DFT results

Ge(100)-(2×1):H (one H on each dimer atom) with 0.8 H per nm² replaced by F, removal of one surface atom as GeF(g), 1.28 nm² cell by RPBE//r²SCAN+rVV10 (remark: not checked against measurements; an upper bound) => E_rem, lowest value among the sites found, any ligands sourced from the surface 3.73 eV
reconstructed fluorinated monoclinic HfO2(-111) surface bearing F, after adsorption of 3.1 HF/nm², removal of one surface atom as HfF4(g), 1.31 nm² cell by rev-vdW-DF2//r²SCAN+rVV10 (remark: not checked against measurements; a rebuilt layer, which a real surface needn't reach; an upper bound) => E_rem, lowest value among the sites found, any ligands sourced from the surface 2.14 eV
F-covered α-quartz SiO2(0001) (9.7 F nm⁻²) with 4.2 HF nm⁻² adsorbed, removal of one surface atom as H2O(g), 1.44 nm² cell by RPBE//r²SCAN+rVV10 (remark: not checked against measurements; a rebuilt layer, which a real surface needn't reach; an upper bound) => E_rem, lowest value among the sites found, any ligands sourced from the surface 0.46 eV
initially bare Nb(110), after adsorbing 4.3 Br per nm², removal of one surface atom as Nb(g), 0.92 nm² cell by r²SCAN+rVV10 (remark: not checked against measurements; an upper bound) => E_rem, lowest value among the sites found, any ligands sourced from the surface 8.04 eV
HF-covered rutile SnO2(110) (1.6 HF/nm², initially bare), removal of one surface atom as H2O(g), 1.29 nm² cell by r²SCAN+rVV10 (remark: not checked against measurements; an upper bound; sensitive to the slab's thickness) => E_rem, lowest value among the sites found, any ligands sourced from the surface 4.27 eV
initially clean diamond(100)-(2×1) with symmetric dimers after adsorption of 19.8 Cl atoms per nm², removal of one surface atom as CCl2(g), 1.01 nm² cell by RPBE//r²SCAN+rVV10 (remark: not checked against measurements; a rebuilt layer, which a real surface needn't reach; an upper bound; r2SCAN+rVV10's magnetism here may be an artefact) => E_rem, lowest value among the sites found, any ligands sourced from the surface 2.40 eV
O-covered Ir(111) at a coverage of 23.6 O atoms/nm², starting from the clean surface, removal of one surface atom as IrO3(g), 0.76 nm² cell by RPBE//r²SCAN+rVV10 (remark: not checked against measurements; a rebuilt layer, which a real surface needn't reach; an upper bound; r2SCAN+rVV10's magnetism here may be an artefact) => E_rem, lowest value among the sites found, any ligands sourced from the surface 1.33 eV
HBr-adsorbed bixbyite Y2O3(111) (3.1 HBr/nm², initially bare), removal of one surface atom as H2O(g), 1.94 nm² cell by rev-vdW-DF2//r²SCAN+rVV10 (remark: not checked against measurements; a rebuilt layer, which a real surface needn't reach; an upper bound) => E_rem, lowest value among the sites found, any ligands sourced from the surface 1.74 eV
Br-covered Mo(211) at a coverage of 6.2 Br atoms/nm², starting from the clean surface, removal of one surface atom as MoBr4(g), 0.97 nm² cell by rev-vdW-DF2//r²SCAN+rVV10 (remark: not checked against measurements; an upper bound; r2SCAN+rVV10's magnetism here may be an artefact) => E_rem, lowest value among the sites found, any ligands sourced from the surface 9.00 eV
F/H-terminated GaN(10-10) (F on every top Ga, H on every top N) with 2.0 HF nm⁻² adsorbed, removal of one surface atom as NH3(g), 0.99 nm² cell by RPBE//r²SCAN+rVV10 (remark: not checked against measurements; an upper bound) => E_rem, lowest value among the sites found, any ligands sourced from the surface 1.93 eV
initially clean, unterminated 4H-SiC(11-20) after adsorbing 11.2 nm⁻² of F, removal of one surface atom as CF4(g), 1.07 nm² cell by HSE06//r²SCAN+rVV10 (remark: not checked against measurements; a rebuilt layer, which a real surface needn't reach; an upper bound) => E_rem, lowest value among the sites found, any ligands sourced from the surface 8.66 eV
N-covered Al(100) at a coverage of 0.8 N atoms/nm², starting from the clean surface, removal of one surface atom as Al(g), 1.27 nm² cell by r²SCAN+rVV10 (remark: not checked against measurements; a rebuilt layer, which a real surface needn't reach; an upper bound) => E_rem, lowest value among the sites found, any ligands sourced from the surface 4.70 eV
initially bare hexagonal La2O3(0001), after adsorbing 7.5 HCl per nm², removal of one surface atom as LaCl3(g), 1.20 nm² cell by r²SCAN+rVV10 (remark: not checked against measurements; a rebuilt layer, which a real surface needn't reach; an upper bound) => E_rem, lowest value among the sites found, any ligands sourced from the surface 7.10 eV
Br-covered InP(110) at a coverage of 16.3 Br atoms/nm², starting from the clean surface, removal of one surface atom as InBr3(g), 1.47 nm² cell by RPBE//r²SCAN+rVV10 (remark: not checked against measurements; a lower structure may exist; a rebuilt layer, which a real surface needn't reach; an upper bound) => E_rem, lowest value among the sites found, any ligands sourced from the surface -1.19 eV
initially clean beta-Si3N4(10-10) after adsorption of 3.0 × 10¹⁴ HBr molecules/cm², removal of one surface atom as NH3(g), 1.32 nm² cell by rev-vdW-DF2//r²SCAN+rVV10 (remark: not checked against measurements; a rebuilt layer, which a real surface needn't reach; an upper bound) => E_rem, lowest value among the sites found, any ligands sourced from the surface 8.95 eV
Si0.5Ge0.5(100) p(2×2) buckled-dimer surface with 1.6 O atoms nm⁻² adsorbed on the initially clean surface, removal of one surface atom as Si(g), 1.23 nm² cell by RPBE//r²SCAN+rVV10 (remark: not checked against measurements; a rebuilt layer, which a real surface needn't reach; an upper bound; one random arrangement of the alloy) => E_rem, lowest value among the sites found, any ligands sourced from the surface 5.49 eV
initially clean ZrN(100) with 4.8 nm⁻² of N replaced, each by 3 F, removal of one surface atom as NF3(g), 0.84 nm² cell by rev-vdW-DF2//r²SCAN+rVV10 (remark: not checked against measurements; a rebuilt layer, which a real surface needn't reach; an upper bound; r2SCAN+rVV10's magnetism here may be an artefact) => E_rem, lowest value among the sites found, any ligands sourced from the surface 16.92 eV
initially bare cubic TaN(100), after adsorbing 15.6 F per nm², removal of one surface atom as TaF5(g), 0.77 nm² cell by r²SCAN+rVV10 (remark: not checked against measurements; a rebuilt layer, which a real surface needn't reach; an upper bound; r2SCAN+rVV10's magnetism here may be an artefact; the slab may be too thin; the starting surface has a lower form) => E_rem, lowest value among the sites found, any ligands sourced from the surface 6.91 eV
previously adsorbate-free (100) face of MgO loaded with 8.5 HBr per square nanometer, removal of one surface atom as MgBr2(g), 1.41 nm² cell by r²SCAN+rVV10 (remark: not checked against measurements; a rebuilt layer, which a real surface needn't reach; an upper bound) => E_rem, lowest value among the sites found, any ligands sourced from the surface 3.23 eV
SrO-terminated tetragonal SrTiO3(001), hydroxylated and reconstructed, with bridging OH (two Sr each) and lattice OH, plus 3.3 adsorbed HCl per nm², removal of one surface atom as SrCl2(g), 1.21 nm² cell by r²SCAN+rVV10 (remark: not checked against measurements; a rebuilt layer, which a real surface needn't reach; an upper bound) => E_rem, lowest value among the sites found, any ligands sourced from the surface 4.95 eV
HBr-dosed m-ZrO2(-111), initially clean, at an uptake of 10.5 HBr nm⁻², removal of one surface atom as ZrBr4(g), 1.33 nm² cell by r²SCAN+rVV10 (remark: not checked against measurements; a rebuilt layer, which a real surface needn't reach; an upper bound) => E_rem, lowest value among the sites found, any ligands sourced from the surface 2.95 eV
previously adsorbate-free (110) face of GaAs loaded with 0.7 HBr per square nanometer, removal of one surface atom as GaBr(g), 1.35 nm² cell by rev-vdW-DF2//r²SCAN+rVV10 (remark: not checked against measurements; an upper bound) => E_rem, lowest value among the sites found, any ligands sourced from the surface 2.10 eV
Si(111)–OH (one OH per topmost Si) after F substitution at 5.2 sites per nm², removal of one surface atom as SiF(g), 1.15 nm² cell by HSE06//r²SCAN+rVV10 (remark: not checked against measurements; an upper bound) => E_rem, lowest value among the sites found, any ligands sourced from the surface 6.05 eV
F-covered W(100) at a coverage of 15.0 F atoms/nm², starting from the clean surface, removal of one surface atom as W(g), 0.80 nm² cell by rev-vdW-DF2//r²SCAN+rVV10 (remark: not checked against measurements; an upper bound; r2SCAN+rVV10's magnetism here may be an artefact) => E_rem, lowest value among the sites found, any ligands sourced from the surface 10.92 eV
Cl-covered In0.5Ga0.5As(110) at a coverage of 4.1 Cl atoms/nm², starting from the clean surface, removal of one surface atom as InCl(g), 1.46 nm² cell by rev-vdW-DF2//r²SCAN+rVV10 (remark: not checked against measurements; a rebuilt layer, which a real surface needn't reach; an upper bound; the alloy is an ordered stand-in) => E_rem, lowest value among the sites found, any ligands sourced from the surface 2.07 eV
initially bare Au(111), after adsorbing 6.9 Cl per nm², removal of one surface atom as AuCl(g), 0.87 nm² cell by rev-vdW-DF2//r²SCAN+rVV10 (remark: not checked against measurements; a rebuilt layer, which a real surface needn't reach; an upper bound) => E_rem, lowest value among the sites found, any ligands sourced from the surface 2.66 eV
initially bare Pd(111), after adsorbing 22.9 O per nm², removal of one surface atom as PdO(g), 0.79 nm² cell by RPBE//r²SCAN+rVV10 (remark: not checked against measurements; a rebuilt layer, which a real surface needn't reach; an upper bound; its electronic state is in doubt; r2SCAN+rVV10's magnetism here may be an artefact) => E_rem, lowest value among the sites found, any ligands sourced from the surface 3.55 eV
Br/CoSi2(111) (Si-Co-Si trilayer termination) at 3.6 Br nm⁻², from the clean surface, removal of one surface atom as CoBr3(g), 1.10 nm² cell by r²SCAN+rVV10 (remark: not checked against measurements; an upper bound) => E_rem, lowest value among the sites found, any ligands sourced from the surface 5.63 eV
TiSi2(C54)(001), rearranged from the bare surface, at 15.3 adsorbed Br per nm², removal of one surface atom as SiBr4(g), 1.57 nm² cell by rev-vdW-DF2//r²SCAN+rVV10 (remark: not checked against measurements; a lower structure may exist; a rebuilt layer, which a real surface needn't reach; an upper bound; r2SCAN+rVV10's magnetism here may be an artefact) => E_rem, lowest value among the sites found, any ligands sourced from the surface 0.35 eV
HCl-adsorbed bixbyite In2O3(111) (10.1 HCl/nm², initially bare), removal of one surface atom as InCl3(g), 1.78 nm² cell by r²SCAN+rVV10 (remark: not checked against measurements; a rebuilt layer, which a real surface needn't reach; an upper bound) => E_rem, lowest value among the sites found, any ligands sourced from the surface 1.41 eV
hydroxylated anatase TiO2(001) surface bearing 4.7 terminal OH/nm², after 4.7 OH/nm² were substituted by Cl, removal of one surface atom as TiCl4(g), 1.28 nm² cell by r²SCAN+rVV10 (remark: not checked against measurements; an upper bound) => E_rem, lowest value among the sites found, any ligands sourced from the surface 6.17 eV
pristine monoclinic WO3(001) slab after swapping 1.8 O atoms per nm² for 2 Cl atoms each, removal of one surface atom as WO2Cl2(g), 1.08 nm² cell by rev-vdW-DF2//r²SCAN+rVV10 (remark: not checked against measurements; an upper bound) => E_rem, lowest value among the sites found, any ligands sourced from the surface 3.05 eV